Calculated properties

crystal  symmetry  method  result
Co8Pt3  C2/m, monoclinic  SevenNet-0 (machine-learned potential)  G_VRH 46.98 GPa; E_VRH 129.7 GPa; Poisson's ratio from the Hill-averaged bulk and shear moduli 0.381; longitudinal wave velocity of the polycrystalline aggregate 4.349 km/s; S-wave velocity of the polycrystalline material 1.908 km/s; Debye temperature from elastic constants 277.4 K
Mg2NbO3  P-3m1, trigonal  PBEsol+DMFT  largest screened d-shell local moment in the paramagnetic phase 0.110 μ_B; largest equal-time local magnetic moment of any d shell 1.533 μ_B; quasiparticle mass enhancement 1.152